According to ωB97X-D3(BJ), gaseous SI (name: sulfur monoiodide) has a S–I distance of 2.288 angstrom.